At the r2SCAN+rVV10 level, VCu2TlTe4 (Cc) (remark: with spin-orbit coupling) shows an energy above the convex hull of competing phases of 53 meV/atom. According to DFT (r2SCAN), MoMgYLiN4 (Pc) has an energy above the convex hull of competing phases of 61 meV/atom. According to r2SCAN+rVV10, As2Te2Se (P21/c) has an energy above the convex hull of competing phases of 29 meV/atom. At the DFT (r2SCAN) level, Ni2FeMnB4 (Pmm2) shows an energy above the convex hull of competing phases of 13 meV/atom and a total DOS at the Fermi energy of 0.35 per eV per atom. At the DFT (r2SCAN) level, Fe2CrWN4 (Cmcm) shows an energy above the convex hull of competing phases of 19 meV/atom and a total DOS at the Fermi energy of 0.20 per eV per atom. According to DFT (r2SCAN), defect pyrochlore potassium tantalum oxide has an energy above the convex hull of competing phases of 47 meV/atom. According to DFT (r2SCAN), tungsten silicide (WSi2) (C222) (remark: with spin-orbit coupling) has an energy above the convex hull of competing phases of 31 meV/atom. According to r2SCAN+rVV10, Be2PH (Cmcm) has an energy above the convex hull of competing phases of 37 meV/atom. At the DFT (r2SCAN) level, CdCaO2 (P4/mmm) shows an energy above the convex hull of competing phases of 2 meV/atom. At the hybrid DFT (HSE06) level, Ta3ScO6 (P6322) (remark: with spin-orbit coupling) shows an energy above the convex hull of competing phases of 35 meV/atom. At the DFT (r2SCAN) level, BaSnGe (Pnma) shows an energy above the convex hull of competing phases of 41 meV/atom. At the r2SCAN+rVV10 level, Be2LiCsI3BrCl2 (P1) shows an energy above the convex hull of competing phases of 33 meV/atom. According to r2SCAN+rVV10, Sn3Co4YSb9 (R3) has an energy above the convex hull of competing phases of 42 meV/atom. According to r2SCAN+U, WTi3O8 (P2/m) has an energy above the convex hull of competing phases of 11 meV/atom. At the r2SCAN+U level, Ti4O5 (I4/m) shows an energy above the convex hull of competing phases of 14 meV/atom. At the DFT (r2SCAN) level, InZnHgAgSeS3 (P1) shows an energy above the convex hull of competing phases of 31 meV/atom. At the DFT (r2SCAN) level, YMg5Pd (Cmcm) shows an energy above the convex hull of competing phases of -11 meV/atom and a total DOS at the Fermi energy of 0.38 per eV per atom. According to hybrid DFT (HSE06), CrGa5Mn4Ag5Te15 (Cm) has an energy above the convex hull of competing phases of 35 meV/atom. At the DFT (r2SCAN) level, InIrTaLi (F-43m) shows an energy above the convex hull of competing phases of 35 meV/atom. According to DFT (r2SCAN), InAu2Ag3 (P-3m1) (remark: with spin-orbit coupling) has an energy above the convex hull of competing phases of 43 meV/atom. According to hybrid DFT (HSE06), MoPb3O6 (C2/c) has an energy above the convex hull of competing phases of 35 meV/atom. According to DFT (r2SCAN), PbMg2N (P63/mmc) has an energy above the convex hull of competing phases of 52 meV/atom and a total DOS at the Fermi energy of 0.31 per eV per atom. According to r2SCAN+rVV10, NH4In4IBr4 (P-4) has an energy above the convex hull of competing phases of 34 meV/atom. According to r2SCAN+U, Cu6BaO4 (P21/c) has an energy above the convex hull of competing phases of 26 meV/atom. According to r2SCAN+rVV10, B3N3H2 (P21/m) has an energy above the convex hull of competing phases of 73 meV/atom. According to DFT (r2SCAN), Fe3Ni (P4/mmm) has an energy above the convex hull of competing phases of 27 meV/atom, a cohesive energy of the solid of 4.69 eV per atom and a total DOS at the Fermi energy of 0.78 per eV per atom. According to r2SCAN+rVV10, (NO)(PF6) (P21) has an energy above the convex hull of competing phases of -42 meV/atom. According to r2SCAN+U, SnTiTl4O6 (Pmn21) (remark: with spin-orbit coupling) has an energy above the convex hull of competing phases of 41 meV/atom. According to DFT (r2SCAN), Ir3Co2Fe3 (P4/mmm) has an energy above the convex hull of competing phases of 64 meV/atom and a total DOS at the Fermi energy of 0.61 per eV per atom. At the r2SCAN+rVV10 level, bismuth antimonide (BiSb) (Pmma) shows an energy above the convex hull of competing phases of 28 meV/atom. According to rev-vdW-DF2, K4Sr3BiC4O12SF3 (Pmm2) has an energy above the convex hull of competing phases of 38 meV/atom. At the hybrid DFT (HSE06) level, Zr4TeO11 (P-1) shows an energy above the convex hull of competing phases of 62 meV/atom.